First-principles data

crystal; symmetry; method; calculated fundamental gap from G0W0 without electron–hole interaction [eV]
beta-AlGaO₃; -; G₀W₀@r2SCAN, before the exciton; 6.21
MoLiNaO₄; P4₁22, no. 91; G₀W₀@r2SCAN, before the exciton; 7.06
spinel Ga₂ZnO₄; -; G₀W₀@r2SCAN, before the exciton; 4.98
BiTlO₂; P2/c, no. 13; G₀W₀@r2SCAN, before the exciton; 2.02